crystal, symmetry, method, result
CdBeS2, "Pna21, orthorhombic", r²SCAN, mean Cd Bader volume 19.1 Å^3; mean Be Bader volume 2.1 Å^3; mean S Bader volume 27.6 Å^3
YScAg2, "P4/mmm, tetragonal", r²SCAN, mean Y Bader volume 16.2 Å^3; mean Sc Bader volume 13.1 Å^3; mean Ag Bader volume 29.2 Å^3
Sc3In2Ga, "P4/mmm, tetragonal", r²SCAN, mean Sc Bader volume 13.3 Å^3; mean In Bader volume 30.0 Å^3; mean Ga Bader volume 26.2 Å^3
GdAgSi, "P-62m, hexagonal", r²SCAN, mean Gd Bader volume 17.9 Å^3; mean Ag Bader volume 20.7 Å^3; mean Si Bader volume 22.7 Å^3